Calculated properties

Calculations on an O atom (bonded to 2 Ga and 1 Zn at 1.84 to 2.01 Å) in amorphous In-Ga-Zn oxide (In:Ga:Zn = 1:1:2) (defect-free, quenched sample 4) with LAK on r2SCAN geometries (remark: such values missed their lab check; a learned potential made the glass) yield a C_Q(¹⁷O) of 3.65 MHz.
With HSE06 on r2SCAN geometries, we obtain for an O atom (bonded to 1 In and 3 Zn; 3.35 Å from the defect) at interstitial H (charge +1; as a hydroxyl; nearest metals Zn at 2.5 Å, In at 2.6 Å, Zn at 2.6 Å, In at 2.8 Å and In at 3.0 Å) in amorphous InGaZnO4 of low density (4.75 g/cm³) (remark: such values missed their lab check; a learned potential made the glass) a C_Q(¹⁷O) of -3.20 MHz.
Calculations on an O atom (bonded to 1 In and 3 Zn at 1.95 to 2.17 Å) in amorphous indium zinc oxide with an atomic In:Zn ratio of 1:3 (no defects, quench #1) with HSE06 on r2SCAN geometries (remark: such values missed their lab check; a learned potential made the glass) yield a C_Q(¹⁷O) of -1.41 MHz.
Calculations on an O atom (bonded to 1 In, 2 Ga and 1 Zn; 2.96 Å from the defect) at an O vacancy holding one H (charge +1; as H on metal; the missing O was bonded to 2 In and 1 Ga; nearest metals Ga at 1.8 Å, In at 2.1 Å, In at 2.2 Å, Ga at 3.1 Å and Ga at 3.2 Å) in amorphous In-Ga-Zn oxide (In:Ga:Zn = 1:3:2) with r2SCAN (remark: such values missed their lab check; a learned potential made the glass) yield a C_Q(¹⁷O) of -1.44 MHz and an EFG asymmetry parameter η of 0.37.
Calculations on an O atom (bonded to 3 In and 1 Zn at 1.92 to 2.33 Å) in a-InGaZnO (In:Ga:Zn = 5:1:6) (no defects, quench #4) with r2SCAN with semicore states (remark: such values missed their lab check; a learned potential made the glass) yield a C_Q(¹⁷O) of -2.27 MHz.
Calculations on an O atom (bonded to 3 In and 2 Zn at 2.10 to 2.30 Å) in amorphous indium zinc oxide with an atomic In:Zn ratio of 1:2 (no defects, quench #2) with r2SCAN with semicore states (remark: such values missed their lab check; a learned potential made the glass) yield a C_Q(¹⁷O) of -1.93 MHz.
Calculations on an O atom (bonded to 2 In and 1 Zn; to 2 In and 2 Zn without the defect; 3.30 Å from the defect) at an O vacancy holding one H (charge -1; as H on metal; the missing O was bonded to 4 In; nearest metals In at 1.9 Å, In at 2.4 Å, In at 2.7 Å, In at 2.9 Å and In at 3.5 Å) in a-InGaZnO (In:Ga:Zn = 2:1:1) with LAK on r2SCAN geometries (remark: such values missed their lab check; a learned potential made the glass; it may ionize in a larger cell; metals trap two of the electrons, and in HSE06 such forms are almost never as stable as charge +1) yield a C_Q(¹⁷O) of 4.10 MHz.
With r2SCAN, we obtain for an O atom (bonded to 1 In and 2 Ga; 3.32 Å from the defect) at an O vacancy (charge 0; the missing O was bonded to 3 In and 1 Ga; nearest metals Ga at 1.8 Å, In at 1.8 Å, In at 2.2 Å, In at 2.5 Å and Ga at 3.3 Å) in amorphous indium gallium oxide with an atomic In:Ga ratio of 1:1 (remark: such values missed their lab check; a learned potential made the glass) a C_Q(¹⁷O) of 5.18 MHz and an EFG asymmetry parameter η of 0.30.
Calculations on an O atom (bonded to 1 In, 1 Ga and 1 Zn; 3.20 Å from the defect) at an O vacancy (charge 0; the missing O was bonded to 2 In, 1 Ga and 1 Zn; nearest metals Zn at 1.5 Å, In at 1.9 Å, Ga at 2.5 Å, In at 2.6 Å and Zn at 3.1 Å) in a-InGaZnO (In:Ga:Zn = 2:1:2) with LAK on r2SCAN geometries (remark: such values missed their lab check; a learned potential made the glass; the sign means little, as η is near 1) yield a C_Q(¹⁷O) of -3.71 MHz.
With HSE06 on r2SCAN geometries, we obtain for an O atom (bonded to 2 In and 1 Zn at 2.00 to 2.18 Å) in amorphous In-Ga-Zn oxide (In:Ga:Zn = 3:1:2) (defect-free, quenched sample 5) (remark: such values missed their lab check; a learned potential made the glass) a C_Q(¹⁷O) of 4.74 MHz.
Calculations on an O atom (bonded to 4 Zn; 2.47 Å from the defect) at interstitial H (charge -1; as H on metal; nearest metals In at 1.8 Å, Zn at 2.3 Å, Zn at 2.7 Å, Zn at 2.9 Å and Zn at 3.0 Å) in amorphous indium zinc oxide with an atomic In:Zn ratio of 1:1 with LAK on r2SCAN geometries (remark: such values missed their lab check; a learned potential made the glass; usually not the lowest form at this charge; includes a lasting rearrangement of the glass) yield a C_Q(¹⁷O) of -3.00 MHz.
With HSE06 on r2SCAN geometries, we obtain for an O atom (bonded to 2 In and 1 Ga; 3.56 Å from the defect) at an O vacancy holding one H (charge +1; as H on metal; the missing O was bonded to 4 In; nearest metals In at 2.1 Å, In at 2.2 Å, In at 2.3 Å, In at 3.0 Å and Ga at 3.3 Å) in amorphous indium gallium oxide with an atomic In:Ga ratio of 3:1 (remark: such values missed their lab check; a learned potential made the glass) a C_Q(¹⁷O) of 4.92 MHz.
With HSE06 on r2SCAN geometries, we obtain for an O atom (bonded to 4 In; 3.66 Å from the defect) at interstitial H (charge +1; as a hydroxyl; nearest metals Ga at 2.4 Å, In at 2.5 Å, Ga at 2.7 Å, Ga at 2.8 Å and In at 3.2 Å) in a-InGaZnO (In:Ga:Zn = 2:2:1) (remark: such values missed their lab check; a learned potential made the glass; the sign means little, as η is near 1) a C_Q(¹⁷O) of -2.02 MHz.
Calculations on an O atom (bonded to 1 Ga and 2 Zn; to 2 Ga and 1 Zn without the defect; 3.68 Å from the defect) at interstitial H (charge +1; as a hydroxyl; nearest metals Ga at 2.4 Å, Zn at 2.4 Å, Zn at 2.6 Å, Ga at 3.2 Å and Zn at 3.4 Å) in amorphous In-Ga-Zn oxide (In:Ga:Zn = 1:3:6) with r2SCAN (remark: such values missed their lab check; a learned potential made the glass) yield a C_Q(¹⁷O) of -2.92 MHz and an EFG asymmetry parameter η of 0.42.
With HSE06 on r2SCAN geometries, we obtain for an O atom (bonded to 1 Ga and 2 Zn at 1.80 to 1.93 Å) (the higher in coupling of 2 such) in amorphous gallium zinc oxide with an atomic Ga:Zn ratio of 1:1 (no defects, quench #1) (remark: such values missed their lab check; a learned potential made the glass) a C_Q(¹⁷O) of 5.91 MHz.
With HSE06 on r2SCAN geometries, we obtain for an O atom (bonded to 2 In and 2 Ga; 3.55 Å from the defect) at an O vacancy (charge 0; the missing O was bonded to 1 In and 2 Ga; nearest metals Ga at 1.4 Å, Ga at 2.0 Å, In at 2.1 Å, Ga at 3.4 Å and Ga at 3.4 Å) in amorphous indium gallium oxide with an atomic In:Ga ratio of 1:2 (remark: such values missed their lab check; a learned potential made the glass) a C_Q(¹⁷O) of -3.59 MHz.
With r2SCAN, we obtain for an O atom (bonded to 4 In; 2.85 Å from the defect) at an O vacancy (charge +2; the missing O was bonded to 2 In and 1 Zn; nearest metals Zn at 2.0 Å, In at 2.4 Å, In at 2.5 Å, In at 3.4 Å and In at 3.5 Å) in a-InGaZnO (In:Ga:Zn = 5:1:3) (remark: such values missed their lab check; a learned potential made the glass) a C_Q(¹⁷O) of -2.76 MHz and an EFG asymmetry parameter η of 0.76.
With r2SCAN, we obtain for an O atom (bonded to 4 In; 2.83 Å from the defect) at interstitial H (charge +1; as a hydroxyl; nearest metals In at 2.6 Å, In at 2.6 Å, In at 2.7 Å, In at 3.1 Å and In at 3.3 Å) in amorphous In₂O₃ (remark: such values missed their lab check; a learned potential made the glass) a C_Q(¹⁷O) of -2.89 MHz and an EFG asymmetry parameter η of 0.15.